Computed values

r²SCAN+rVV10 run on AlHgBr4 in P-1 finished: electron effective mass = 1.33 m₀
HSE06+D3 run on monoclinic ferrocene (C10H10Fe), at a pressure of 4 GPa finished: calculated Eg = 4.9 eV
HSE06 hybrid DFT run on Pt6MnLi5 in Immm, collinear AFM, moments changing sign from one (110) plane to the next finished: electronic density of states near the Fermi level (within about 0.4 eV) = 0.239 states/eV per atom, largest single-site spin moment (m_max) = 4.195 μB
LAK run on WHfO5 in C2/m, Cm atomic arrangement with 86% mixed pairs (remark: doubtful: it includes the strain energy of another functional's geometry) finished: ΔE relative to the Pm configuration = -86.59 meV per atom
GW (G0W0@r²SCAN) run on CdSc2SnO6 in R3 finished: calculated Eg = 4.4 eV
HISS run on Au4CoRu4 in I4/mmm, -1.2% isotropic strain within the (100) plane (remark: doubtful) finished: average volume per atom = 16 A^3/atom
MACE-MPA-0 (machine-learned potential) run on InCd2SbO6 in R3, +2.25% [0001] uniaxial strain finished: average volume per atom = 13 A^3/atom
BEEF-vdW run on Sn4Ga3AlS4 in Pm finished: electronic density of states near the Fermi level (within about 0.4 eV) = 0.316 states/eV per atom
HSE06 hybrid DFT run on Ba2Ge2AsP3 in C2, +1.6% uniaxial strain along [001] finished: unit-cell parameter a = 10.81 Å, unit-cell parameter b = 7.182 Å, lattice parameter c = 7.390 Å, mass per unit volume = 4.585 g/cm3, mean nearest-neighbour distance = 2.566 Å, smallest first-neighbour distance of phosphorus = 2.331 Å
r2SCAN meta-GGA run on Ti4Cr3 in I4/mmm finished: mass per unit volume = 5.709 g/cm3, mean nearest-neighbour distance = 2.555 Å, unit-cell parameter a = 2.983 Å, lattice parameter c = 22.71 Å, Ti-site bond length averaged over the 14 nearest neighbours = 2.884 Å
DFT (PBEsol) run on Cd2BaP2 in P-3m1, +1.5% isotropic strain within the (11-20) plane finished: strain energy = 3.881 meV per atom, half-trace of the in-plane stress tensor (compression negative) = 1.728 GPa
DFT (PBEsol) run on BeCd2Pb2Se5 in Cm finished: formation energy per atom = -0.5 eV atom⁻¹
DFT (PBEsol) run on LaB6 in Pm-3m finished: electronic density of states near the Fermi level (within about 0.2 eV) = 0.128 states/eV per atom, Hill-averaged shear modulus GH = 132.7 GPa, aggregate Young's modulus Y (VRH) = 319.8 GPa, elastic constant C11 = 489.8 GPa, elastic constant C12 = 25.87 GPa, elastic constant C44 = 89.69 GPa; vs lab value: Young's modulus 400 GPa, C11 474 GPa (single crystal, 200 K, ultrasonic), C12 18 GPa (single crystal, 200 K, ultrasonic), C44 84 GPa (single crystal, 200 K, ultrasonic)
DFT (PBEsol) run on BiLaKCsSe4 in P2/m (remark: doubtful) finished: electron effective mass = 0.29 m₀
HSE06 hybrid DFT run on CsAgS3 in C2/c finished: smallest first-neighbour distance of silver = 2.369 Å, longest Ag bond length in the first coordination shell = 2.369 Å
r2SCAN meta-GGA run on InHf2O in P6_3/mmc finished: electronic density of states near the Fermi level (within about 0.2 eV) = 0.573 states/eV per atom
DFT (PBEsol) run on Co2FeHf2 in Immm finished: formation energy per atom = -0.3 eV atom⁻¹
DFT (PBEsol) run on CsCl-type LaIn in Pm-3m finished: formation energy per atom = -0.5 eV atom⁻¹
SevenNet-l3i5 (machine-learned potential) run on Mn5Fe2Ni7 in P4/mmm, +3.6% biaxial strain in the (001) plane, other dimensions held finished: strain energy = 32.40 meV per atom, half-trace of the in-plane stress tensor (compression negative) = 10.76 GPa
r²SCAN+D3(BJ)-ATM run on C2H4P4 in Cc, at a pressure of 3 GPa finished: directionally averaged hole effective mass (harmonic mean) = 1.140 m₀
DFT (PBEsol) run on Ti3V2Si4 in P2_1/c, +1.5% isotropic strain within the (001) plane finished: average volume per atom = 14 A^3/atom
LDA+U run on NiInLi2F8 in Cmmm finished: largest single-site spin moment (m_max) = 2.294 μB
HSE12s run on CuAgPtCo in Pmm2, lattice parameters set to CoNiAgCu values finished: calculated Eg = 0.0 eV
rSCAN run on Si2GeC3 in Cm, -1.6% isotropic strain within the (100) plane finished: calculated Eg = 1.9 eV
MACE-MPA-0+D3(BJ) (machine-learned potential) run on C4H10Br2CuN10 in P-1, at 4 GPa finished: softest optical mode frequency at q = 0 (negative if unstable) = 57.51 1/cm
MACE-MPA-0 (machine-learned potential) run on CdHfF6 in R-3 finished: softest optical mode frequency at q = 0 (negative if unstable) = 78.27 1/cm
SevenNet-0+D3(BJ) (machine-learned potential) run on C7H7BrO4 in P-1 finished: Hill-averaged shear modulus GH = 3.33 GPa, aggregate Young's modulus Y (VRH) = 8.94 GPa, Hill-averaged Poisson ratio = 0.341
HSE06+D3 run on Xe in Fm-3m finished: unit-cell parameter a = 6.615 Å, mass per unit volume = 3.012 g/cm3, mean nearest-neighbour distance = 4.678 Å, minimum nearest-neighbour distance for Xe = 4.678 Å; vs lab value: a = 6.25 Å (solid, 88 K); Xe (solid, Fm-3m): density 3.77 g/cm³ (solidified gas)
SevenNet-l3i5 (machine-learned potential) run on SnGaMn4 in Cmmm (remark: doubtful: it relaxed to a cell whose proportions differ from the given one's by over 8%) finished: softest optical mode frequency at q = 0 (negative if unstable) = 66.63 1/cm
HISS run on TiRhPtCu in Pmmm, at 6 GPa finished: calculated Eg = 0.0 eV
DFT (PBEsol) run on TiIrGe in P-6m2 finished: bulk modulus = 212 GPa
HSE06 hybrid DFT run on Li2CdSiTe4 in I-42m, -2.25% uniaxial strain along [001] finished: unit-cell parameter a = 6.255 Å, lattice parameter c = 12.34 Å, mass per unit volume = 4.572 g/cm3, mean nearest-neighbour distance = 2.610 Å, smallest first-neighbour distance of lithium = 2.708 Å, longest Li bond length in the first coordination shell = 2.708 Å